Computed values

GGA-PBEsol gives an As-on-O substitution (As_O) in magnesium orthosilicate [Fd-3m, No. 227] (1 in 16) (remark: doubtful) a net spin moment of the cell of 0.500 μB and a largest spin moment on one atom of 0.161 μB.